crystal	space group	system	theory	remark	result	measured
InGaMgO4	R3m	-	MS2	doubtful	directional harmonic mean hole mass ⟨1/mh*⟩⁻¹ 2.816 m_e	-
C₆H₃I₃	P2₁2₁2₁	under 6 GPa	mTASK	-	directional harmonic mean hole mass ⟨1/mh*⟩⁻¹ 1.043 m_e	-
YBiO₄	I4₁/amd	constrained to the YVO₄ lattice	MGGAC	-	directional harmonic mean hole mass ⟨1/mh*⟩⁻¹ 0.524 m_e	-
C₆H₁₀O₆	C2	-	TASK	doubtful	directional harmonic mean hole mass ⟨1/mh*⟩⁻¹ 3.882 m_e	-
chalcopyrite-type ZnSiP₂	-	+1.6% (001) biaxial strain	TASK	-	directional harmonic mean hole mass ⟨1/mh*⟩⁻¹ 0.301 m_e	unstrained ZnSiP2 (I-42d): hole mass = 0.4 m_e
SrCa₂WN₄	Pmn2₁	-	TASK	doubtful	directional harmonic mean hole mass ⟨1/mh*⟩⁻¹ 1.833 m_e	-
CH₄N₂Se	P4̄2₁m	+2% (001) biaxial strain	r2SCAN+D3(BJ)	doubtful	directional harmonic mean hole mass ⟨1/mh*⟩⁻¹ 2.307 m_e	-
C₄H₇I₂NTe₂	Cc	-	r²SCAN	-	directional harmonic mean hole mass ⟨1/mh*⟩⁻¹ 2.993 m_e	-
C₂H₁₆B₉N	P2₁	-	r2SCAN+D3(BJ)	doubtful: the cell isn't fully relaxed	directional harmonic mean hole mass ⟨1/mh*⟩⁻¹ 3.317 m_e	-
In₂O₃	Cmc2₁	+1.5% (001) biaxial strain	HSEsol	doubtful	directional harmonic mean hole mass ⟨1/mh*⟩⁻¹ 2.815 m_e	-
Ge₃SnSe₂Te₂	P4mm	-	r²SCAN	-	directional harmonic mean hole mass ⟨1/mh*⟩⁻¹ 0.058 m_e	-
Mg6TiO8	Fm-3m	-1% uniaxial strain along [001]	PBEsol	-	directional harmonic mean hole mass ⟨1/mh*⟩⁻¹ 1.964 m_e; strain energy 0.660 meV/atom; longitudinal stress in uniaxial tension (+) or compression (−) -2.141 GPa	-
C₂N₂S₂Se	Pnma	under 0.5 GPa	rVV10	-	directional harmonic mean hole mass ⟨1/mh*⟩⁻¹ 2.103 m_e	-
LiLuPtGe	F-43m	-	r²SCAN	-	directional harmonic mean hole mass ⟨1/mh*⟩⁻¹ 0.192 m_e; Voigt–Reuss–Hill shear modulus 45.38 GPa; Hill Young's modulus EH 120.1 GPa; second-order elastic constant C11 149.1 GPa; second-order elastic constant C12 95.21 GPa	-
Mg₆SSe₂Te₃	Pm	-	r²SCAN	-	directional harmonic mean hole mass ⟨1/mh*⟩⁻¹ 0.699 m_e	-
HgTlN₃O₆	R3	-	mTASK	doubtful	directional harmonic mean hole mass ⟨1/mh*⟩⁻¹ 1.367 m_e	-
CsNa₂VO₄	I4̄2m	-	PBEsol	doubtful	directional harmonic mean hole mass ⟨1/mh*⟩⁻¹ 2.065 m_e	-
LaAl4ScO9	Cm	-	r²SCAN	doubtful	directional harmonic mean hole mass ⟨1/mh*⟩⁻¹ 3.450 m_e	-
AlInSi₂S₆	P312	-	r2SCAN+D3(BJ)	-	directional harmonic mean hole mass ⟨1/mh*⟩⁻¹ 1.851 m_e; Voigt–Reuss–Hill shear modulus 21.88 GPa; Hill Young's modulus EH 55.42 GPa; second-order elastic constant C11 153.8 GPa; second-order elastic constant C12 43.82 GPa	-
Y₅InN₆	P2/m	-	TPSS	-	directional harmonic mean hole mass ⟨1/mh*⟩⁻¹ 0.415 m_e	-
Li2UO4	Cmmm	-	r²SCAN	-	directional harmonic mean hole mass ⟨1/mh*⟩⁻¹ 2.630 m_e	-
beta-oxygen (O)	-	+1% (0001) biaxial strain	rVV10	doubtful: two programs disagree under rVV10	directional harmonic mean hole mass ⟨1/mh*⟩⁻¹ 4.182 m_e	-
Pb₅H₁₀N₂Te₂	C2/c	under 6 GPa	r2SCAN+rVV10	-	directional harmonic mean hole mass ⟨1/mh*⟩⁻¹ 0.678 m_e	-
GeSb₄S₇	P3̄m1	+0.75% (0001) biaxial strain	HSE06	doubtful	directional harmonic mean hole mass ⟨1/mh*⟩⁻¹ 0.517 m_e	-
MgZn₇S₄Se₄	P3m1	-	r²SCAN	-	directional harmonic mean hole mass ⟨1/mh*⟩⁻¹ 0.450 m_e	-
AgBC₄N₄	P4̄3m	-1.6% [001] uniaxial strain	LDA	doubtful	directional harmonic mean hole mass ⟨1/mh*⟩⁻¹ 5.573 m_e	-
Pb2BiTaO6	C2/m	-3% biaxial strain in the (100) plane	rev-vdW-DF2	-	directional harmonic mean hole mass ⟨1/mh*⟩⁻¹ 0.524 m_e; strain energy 21.56 meV/atom; mean in-plane stress σ∥ (positive = tensile) -7.783 GPa	-
YIn₃AlN₅	Imm2	-	PBEsol	-	directional harmonic mean hole mass ⟨1/mh*⟩⁻¹ 0.614 m_e; Voigt–Reuss–Hill shear modulus 46.38 GPa; Hill Young's modulus EH 125.3 GPa; Voigt-Reuss-Hill Poisson ratio ν_VRH 0.351; polycrystalline P-wave velocity 5.823 km/s	-
KZnSbBr₂Cl₄	C2	-	r2SCAN+rVV10	-	directional harmonic mean hole mass ⟨1/mh*⟩⁻¹ 2.263 m_e	-
AgHg₂GaTe₄	I4̄2m	-	r²SCAN	doubtful: the gap is so narrow that the bands may be inverted	directional harmonic mean hole mass ⟨1/mh*⟩⁻¹ 0.071 m_e	-
Ag₂Zn₂AlGaSe₆	P1	-	r2SCAN+D3(BJ)	-	directional harmonic mean hole mass ⟨1/mh*⟩⁻¹ 0.883 m_e	-
C₄H₄TlI₃N₂	P1̄	under 4 GPa	N12	doubtful	directional harmonic mean hole mass ⟨1/mh*⟩⁻¹ 2.742 m_e	-